Computed values

We ran HSE06 on KLi₂LuSb₂(11-20) surface (space group No. 164) (11.5 Å thick layer) and found that its calculated band gap is 1.27 eV.
When La2Ru2Ga2C (space group C2/m) is calculated with N12, the calculated band gap is 0.00 eV.
When VHf₃NbC₅ (space group No. 44) is calculated with MGGAC, the calculated band gap is 0.00 eV.
When Ca₂Co₃O₈ (space group No. 12) is calculated with PBEsol, the calculated band gap is 0.00 eV.
Experimentally, Tl2CdGeSe4 (I-42m) has a band gap of 1.71 eV (tetragonal). We ran HSE06 on Tl₂CdGeSe₄ (space group No. 121) and found that its calculated band gap is 1.27 eV.
We ran HSE06 on vacancy-ordered double perovskite Rb₂PdBr₆(110) surface (7.3 Å thick layer) and found that its calculated band gap is 2.01 eV.
We ran r2SCAN on a film with its surfaces parallel to the (10-11) planes of HfB₂ (thickness t ≈ 15 Å) and found that its calculated band gap is 0.00 eV.
In experiments on bulk RbSb (P212121), the band gap is 0.88 eV. We ran sX-LDA on the (001) surface of RbSb (space group P212121) (12.7 Å film) and found that its calculated band gap is 0.96 eV.
When Ga8S8TeSe3 (space group Pmm2) is calculated with PBEsol+D3(BJ), the calculated band gap is 2.01 eV.
As measured, bulk In0.8Ga0.2P (alloy, F-43m) has a band gap of 1.54 eV (single crystal, 300 K, direct, absorption). When ordered In₀.₈Ga₀.₂P(100) surface (space group No. 119) (6.1 Å thick layer) is calculated with vdW-DF2, the calculated band gap is 0.59 eV.
We ran HSE06 on MnAl(101) surface (space group No. 123) (6.4 Å thick layer) and found that its calculated band gap is 0.00 eV.
When CsInBr₃(110) surface (space group No. 225) (12.1 Å thick layer) is calculated with HSE06, the calculated band gap is 1.53 eV.